Calculated properties

* BaLaIn6 in Pmm2: DFT (r2SCAN) L* 83, CIELAB a* -1, CIELAB b* 1, CIELAB chroma 2
* NiS2Ti6 in No. 189: DFT (r2SCAN) density of states at the Fermi energy 0.46 per eV per atom
* Bi2Cs3NdTe6 in No. 12: r²SCAN+rVV10 effective electron mass at 3° to the a direction 0.33 m0, electron effective mass along b 0.40 m0, electron m* at 3° relative to the a–b plane normal 4.2 m0
* Bi2La6Rh in No. 189: r²SCAN+rVV10 elastic modulus c11 78.5 GPa, elastic modulus c12 36.4 GPa, elastic modulus c13 31.2 GPa, elastic modulus c33 71.0 GPa, elastic modulus c44 22.6 GPa
* Zr2NiPd in Amm2: DFT (r2SCAN) density of states at the Fermi energy 0.53 per eV per atom
* La2AgZn4Ga3 in P-4m2: DFT (r2SCAN) interband ε2 at 0.5 eV 71, interband ε2 at 0.75 eV 37, interband ε2 at 1 eV 29, interband ε2 at 1.25 eV 23, interband ε2 at 1.5 eV 21, interband ε2 at 2 eV 21
* BiFeSc2O6 in R3: r²SCAN+U shifted to the HSE06 gap n(0) 2.29, optical dielectric constant 5.24, refractive index n (λ = 589 nm) 2.40, double refraction at long wavelengths 0.046, Δn at 589 nm 0.037, Abbe number (νd) 13
* ErTmW2N6 in C2/c: DFT (r2SCAN) nearest-neighbour bond length d(W–N) 1.78 angstrom, nearest-neighbour bond length d(Tm–N) 2.25 angstrom, nearest-neighbour bond length d(Er–N) 2.29 angstrom